DFT results

B4 OZn, platinum substitutional on zinc (Pt_Zn), +2 charge state, spin-1, near-C_3v symmetry by r2SCAN on HSE06 geometries (remark: the ground state is unsure) -> net spin magnetization summed over all O sites 0.91 electrons, net spin magnetization summed over all Pt sites 1.00 electrons, net spin magnetization summed over all Zn sites 0.08 electrons
monoclinic O2Zr [P2_1/c], oxygen interstitial (O_i), charge state -1, total spin 1/2, approximate point group C1 by r2SCAN on HSE06 geometries (remark: this charge is never the stable one) -> net spin magnetization summed over all O sites 1.04 electrons, net spin magnetization summed over all Zr sites -0.04 electrons
cubic Y2O3 [Ia-3], vacancy of Y, charge +2, spin 3/2, on the Y site with 6 O at a mean 2.28 Å, about C2 symmetry by PBEsol on HSE06 geometries (remark: the state is in doubt; the ground state is unsure) -> net spin magnetization summed over all O sites 3.04 electrons, net spin magnetization summed over all Y sites -0.04 electrons
α-quartz O2Si, rhenium substitutional on silicon (Re_Si), -1 charge state, S = 2, near-C2 symmetry by HSE06 (remark: the ground state is unsure) -> net spin magnetization summed over all O sites 0.78 electrons, net spin magnetization summed over all Re sites 3.17 electrons, net spin magnetization summed over all Si sites 0.05 electrons
rutile O2Sn [P4_2/mnm], oxygen–tin divacancy (V_O–V_Sn), charge state -1, total spin 1/2, approximate point group C1 by r2SCAN on HSE06 geometries -> net spin magnetization summed over all O sites 1.02 electrons, net spin magnetization summed over all Sn sites -0.02 electrons
tetragonal O3SrTi, oxygen–titanium divacancy (V_O–V_Ti), defect charge -1, electron spin 1/2, O lattice site with 4 O–Sr and 2 O–Ti distances averaging 2.49 Å overall, symmetry approx. C1 by PBEsol on HSE06 geometries (remark: this charge is never the stable one; some of the distortion may be the host's own) -> net spin magnetization summed over all O sites 1.04 electrons, net spin magnetization summed over all Sr sites -0.01 electrons, net spin magnetization summed over all Ti sites -0.03 electrons